{"compound": "monoclinic C5 Hf1 Mo2 Ta2", "space_group": "C2/m, #12", "method": "PBE", "shear modulus (VRH average) [GPa]": 190.7, "polycrystalline Young's modulus (Hill) [GPa]": 471.3, "Voigt-Reuss-Hill Poisson ratio ν_VRH": 0.236, "polycrystalline longitudinal sound velocity [km s⁻¹]": 6.837, "polycrystalline transverse sound velocity [km s⁻¹]": 4.021, "Debye temperature from elastic constants [K]": 593.8}
{"compound": "orthorhombic In1 N5 Sc3 Y1", "space_group": "Imm2, #44", "method": "MACE-MPA-0 (machine-learned potential)", "shear modulus (VRH average) [GPa]": 125.8, "polycrystalline Young's modulus (Hill) [GPa]": 305.5, "Voigt-Reuss-Hill Poisson ratio ν_VRH": 0.214, "polycrystalline longitudinal sound velocity [km s⁻¹]": 7.970, "polycrystalline transverse sound velocity [km s⁻¹]": 4.805, "Debye temperature from elastic constants [K]": 682.4}
{"compound": "cubic Li3 Sc1", "space_group": "Pm3̄m, #221", "method": "PET-OMat-S (machine-learned potential)", "shear modulus (VRH average) [GPa]": 7.05, "polycrystalline Young's modulus (Hill) [GPa]": 18.98, "Voigt-Reuss-Hill Poisson ratio ν_VRH": 0.346}
{"compound": "SrCaPCl", "space_group": "P4/mmm", "method": "PBEsol", "shear modulus (VRH average) [GPa]": 30.22, "polycrystalline Young's modulus (Hill) [GPa]": 73.65, "stiffness matrix element C11 [GPa]": 70.72, "stiffness matrix element C12 [GPa]": 30.08, "stiffness matrix element C13 [GPa]": 11.86, "stiffness matrix element C33 [GPa]": 155.7}
{"compound": "cubic ordered InSb₀.₇₅As₀.₂₅", "space_group": "P4̄3m, #215", "method": "PET-OMat-S (machine-learned potential)", "shear modulus (VRH average) [GPa]": 18.58, "polycrystalline Young's modulus (Hill) [GPa]": 47.74, "stiffness matrix element C11 [GPa]": 52.42, "stiffness matrix element C12 [GPa]": 29.16, "stiffness matrix element C44 [GPa]": 25.44, "Voigt-Reuss-Hill Poisson ratio ν_VRH": 0.284}
{"compound": "CuAu-ordered silver indium selenide", "method": "PBE", "shear modulus (VRH average) [GPa]": 13.78, "polycrystalline Young's modulus (Hill) [GPa]": 37.51, "stiffness matrix element C11 [GPa]": 68.59, "stiffness matrix element C12 [GPa]": 26.82, "stiffness matrix element C13 [GPa]": 39.16, "stiffness matrix element C33 [GPa]": 57.91}
{"compound": "monoclinic Ga4 In2 S3 Se3", "space_group": "Cm, #8", "method": "PET-OMAD-S+D3(BJ) (machine-learned potential)", "shear modulus (VRH average) [GPa]": 21.32, "polycrystalline Young's modulus (Hill) [GPa]": 53.85, "Voigt-Reuss-Hill Poisson ratio ν_VRH": 0.263}
{"compound": "tetragonal ordered Hf₀.₅Zr₂.₅SiO₈", "space_group": "I4̄m2, #119", "method": "MACE-MPA-0+D3(BJ) (machine-learned potential)", "shear modulus (VRH average) [GPa]": 85.20, "polycrystalline Young's modulus (Hill) [GPa]": 228.8, "highest Γ-point phonon frequency of the simulation cell [cm⁻¹]": 788.1, "formation energy referenced to the P4̄3m phases of Zr₃SiO₈ and Hf₃SiO₈ [meV per atom]": 1.459, "Voigt-Reuss-Hill Poisson ratio ν_VRH": 0.343, "polycrystalline longitudinal sound velocity [km s⁻¹]": 7.660}
{"compound": "monoclinic Al1 B1 Ga2 P4", "space_group": "Pm, #6", "method": "PBEsol", "shear modulus (VRH average) [GPa]": 59.75, "polycrystalline Young's modulus (Hill) [GPa]": 148.5, "formation energy referenced to the Pmc21 phases of GaBP₂ and GaAlP₂ [meV per atom]": 66.12}
{"compound": "Cd2AlGa3S8", "space_group": "C2", "method": "SevenNet-0 (machine-learned potential)", "shear modulus (VRH average) [GPa]": 19.09, "polycrystalline Young's modulus (Hill) [GPa]": 48.42, "highest Γ-point phonon frequency of the simulation cell [cm⁻¹]": 408.5, "formation energy referenced to the I4̄ phases of CdGa₂S₄ and CdAl₂S₄ [meV per atom]": 0.610, "Voigt-Reuss-Hill Poisson ratio ν_VRH": 0.268, "polycrystalline longitudinal sound velocity [km s⁻¹]": 4.087}
{"compound": "triclinic Cu1 Li2 Mo1 O8 W1", "space_group": "P1, #1", "method": "PBE", "shear modulus (VRH average) [GPa]": 43.08, "polycrystalline Young's modulus (Hill) [GPa]": 107.0, "highest Γ-point phonon frequency of the simulation cell [cm⁻¹]": 861.9, "highest spin moment of any atom [μ_B]": 0.592, "formation energy referenced to the P1̄ phases of Li₂CuW₂O₈ and Li₂CuMo₂O₈ [meV per atom]": 1.346, "Voigt-Reuss-Hill Poisson ratio ν_VRH": 0.241}
{"compound": "orthorhombic Ge4 Si1 Sn1", "space_group": "Imm2, #44", "method": "PET-OMat-S (machine-learned potential)", "shear modulus (VRH average) [GPa]": 37.03, "polycrystalline Young's modulus (Hill) [GPa]": 90.43, "Voigt-Reuss-Hill Poisson ratio ν_VRH": 0.221, "Vickers hardness predicted by an empirical model [GPa]": 5.591, "polycrystalline longitudinal sound velocity [km s⁻¹]": 4.644, "polycrystalline transverse sound velocity [km s⁻¹]": 2.779}